Computed values

According to r2SCAN, WCo$_{2}$Ni in #123 has a free-carrier plasma energy without interband screening of 2.52 eV, a minimum unscreened plasma energy over polarizations of 2.39 eV, a lowest bulk plasmon energy of 17.45 eV, a solar absorptivity of the opaque material of 35 %, a T$_{lum}$ (film thickness 10 nm) of 9 % and a width of the energy range where the principal components of Re ε differ in sign of 0.00 eV.